Computed values

Crystal; Symmetry; System; Functional; Remark; Electron band mass [mₑ]
Ag3AsSe3; R3c; -; DFT-PBEsol; -; 0.38
CoCa₂O₃Br; P4/nmm; -; r2SCAN+D3(BJ); -; 0.47
LuSeO3F; P-1; -1% biaxial strain in the (001) plane; DFT-r2SCAN; doubtful; 1.88
SiCl₃; R3̄; -2.4% biaxial strain in the (0001) plane; HLE17; -; 2.15
C₅H₆N₂O₄; P1̄; at 3 GPa; r2SCAN+D3(BJ)-ATM; doubtful; 2.50
Ge₄SeTe₃; Pm; -; rev-vdW-DF2; doubtful: the cells may differ in a second way, such as a distortion that only some of them made, so their differences needn't come from the stated change; 0.23
Si₂H₇N₃O₂; P1̄; -; optB86b-vdW; -; 3.20
In₂YbO₄; C2/m; +4.5% shear strain between [0001] and [1-100]; DFT-r2SCAN; -; 0.26
zircon-type ytterbium arsenate; -; +3% uniaxial strain along [001]; DFT-r2SCAN; -; 0.43
AgBC₄N₄ (silver tetracyanoborate); P4̄3m; -0.8% uniaxial strain along [001]; DFT-HSE06; -; 2.37
Zn₂Cd₅Se₇; R3m; +0.5% biaxial strain in the (0001) plane; DFT-r2SCAN; -; 0.10
C₁₄H₄S₁₂; P1̄; -1.2% biaxial strain in the (010) plane; DFT (LDA); -; 2.16
Co₂Nb₂SiGe; P4̄m2; -1.2% uniaxial strain along [001]; DFT-HSE06; doubtful: the result may have an error that comes from the set-up or the analysis; 0.52
Ag2CdGeTe3S; Cm; Cm order with 50% unlike pairs; DFT-r2SCAN; -; 0.08
AlMgNO; Pmc2₁; -; DFT (LDA); -; 0.31
spinel zinc gallate; Fd3̄m; -; DFT-HSE06; -; 0.27